First-principles data

TiAlH6 in R-3
functional: BEEF-vdW
remark: doubtful: it relaxed to a cell whose proportions differ from the given one's by over 8%
average volume per atom: 8.9 Å³ per atom

Mn₄Ni₄BiSb₃ (manganese nickel bismuth antimonide) in P4̄3m, no. 215
functional: PET-OMat-S (machine-learned potential)
lowest zone-centre optic mode frequency (negative when imaginary): 87.07 1/cm

OII-hafnia, ε_[010] = -2%, uniaxial
functional: r²SCAN
cell parameter a: 5.569 Å
b: 3.250 Å
cell parameter along the c axis: 6.500 Å
D_calc: 11.88 g cm⁻³
average nearest-neighbor distance ⟨d_NN⟩: 2.138 Å
distance from hafnium to the closest atom in its first coordination shell: 2.112 Å
measured: unstrained HfO2 (phase not stated): density 10.2 g/cm³

intermetallic TaNbCuAl₃ in R3m, no. 160, ε_[11̄00] = +1%, uniaxial
functional: HSE
ΔE vs. the undeformed cell: 1.291 meV per atom
σ (uniaxial, tension positive): 2.934 GPa

Cd₂Nb₂S₇ (cadmium niobium sulfide) in C2/m, no. 12
functional: r²SCAN
E_f: -0.80 eV per atom

intermetallic Ta₂Ni₃Rh in R3̄m, no. 166
functional: r2SCAN-L
remark: doubtful: the average over energy may be far from the value at the Fermi level itself, and can even change the other way
density of states N(E) averaged over approximately E_F ± 0.2 eV: 1.198 states/eV per atom

Sn₂Ca₂SiP in P4mm, no. 99
functional: GGA-PBEsol
lowest zone-centre optic mode frequency (negative when imaginary): 52.64 1/cm

intermetallic RuPt in P4/mmm, no. 123
functional: AM05
average volume per atom: 14.1 Å³ per atom